Task: estimate the r2SCAN result for Al2GeO4(OH)2 (C2/c).
Answer: shear modulus of elasticity 79.7 GPa, elastic modulus (E) 198 GPa, transverse contraction ratio 0.24, crystal density 3.81 g/cm³, hydrostatic bulk modulus 125 GPa and universal anisotropy index A^U 0.64